Simulation summary

Crystal, Case, Method, Remark, Closest approach of the molecule's Si to any surface Cl atom [Å]
"Cl/Si0.5Ge0.5(100)-(2×1) (two Cl per dimer, one on each atom)", "Si2H6 adsorbed, 1.22 nm² supercell", r2SCAN+rVV10, "a lower, reacted state exists; one random arrangement of the alloy", 3.65
"Cl-capped silicon (100)-(2×1) surface, one Cl on each atom of the dimers", "SiH4 adsorbed, 1.18 nm² supercell", r2SCAN+rVV10, -, 3.67